{"compound": "K2BaCuN6O12", "space_group": "Fmmm", "system": "neutral K vacancy, 44-atom cell", "method": "HISS", "calculated energy gap between occupied and unoccupied states [eV]": 0.000, "total magnetic moment per cell [Bohr magnetons]": 3, "maximum site-projected spin moment [Bohr magnetons]": 0.767}
{"compound": "CaMo6Te6", "space_group": "P-6", "system": "neutral interstitial tellurium, supercell size: 26 atoms", "method": "GGA-PBEsol", "remark": "doubtful: the moment doesn't fit the electron count, so bands are partly filled on this k-mesh", "calculated energy gap between occupied and unoccupied states [eV]": 0.000}
{"compound": "Ga4Al4N7P", "space_group": "Cm", "system": "neutral nitrogen vacancy (site 2 of 7), supercell size: 32 atoms", "method": "AM05", "calculated energy gap between occupied and unoccupied states [eV]": 0.000}
{"compound": "ordered Cd0.75Hg0.25S0.5Te0.5", "space_group": "R3m", "system": "bismuth incorporated on the tellurium sublattice (next to 1 Cd and 3 Hg), 1-in-8 replacement", "method": "HSE", "calculated energy gap between occupied and unoccupied states [eV]": 0.000}